First-principles data

formula & case & method & remark & result \\
\hline
otherwise H-covered Si(110) & band of the rock of AsH2 bonded to Si (mixed with the bend of SiH bonded to three Si; one mode per cell) at the reacting site after the step AsH3(g) → AsH2* + H* (at two bonded surface atoms (bare Si and bare Si)), 1.3 nm² cell & PBEsol & not checked against measurements; the product may have lower forms; rough, from few k-points & total in-plane IR intensity per cell (both components added) 11 km/mol \\
(101) surface of α-cristobalite SiO$_2$ with 4.9 Q³ silanols/nm² & band of the O-H stretch of OH bonded to Hf and Si (one mode per cell) at the reacting site after the step O-HfCl3* + H2O → O-HfCl2(OH)* + HCl (earlier: HfCl4 binds at O-H and loses Cl as HCl), 1.6 nm² surface cell & PBEsol & not checked against measurements; the product may have lower forms; rough, from few k-points & total in-plane IR intensity per cell (both components added) 170 km/mol \\
NH$_2$/NH-terminated β-Si$_3$N$_4$(0001) (6.0 NH$_2$ nm⁻², 6.0 NH nm⁻²) & band of the C-H stretch of CH3 bonded to O (mixed with the antisymmetric C-H stretch of CH3 bonded to O; one mode per cell) at the reacting site after the step N-H* + Hf(OMe)4 → N-Hf(OMe)3* + MeOH, 1.5 nm² surface cell & r²SCAN+rVV10 & not checked against measurements; the product may have lower forms & per-cell infrared absorption intensity for light polarized normal to the surface 46 km/mol \\
HfO$_2$(-111) (monoclinic, hydroxylated, terminal OH 2.3/nm², bridging OH 2.3/nm²) & band of the bend of OH bonded to two Hf (the lower in wavenumber of 2 such; 2 modes per cell) at the reacting site before the step O-H* + Hf(OMe)4 → O-Hf(OMe)3* + MeOH, 1.3 nm² surface cell & PBEsol & not checked against measurements & per-cell infrared absorption intensity for light polarized normal to the surface 44 km/mol \\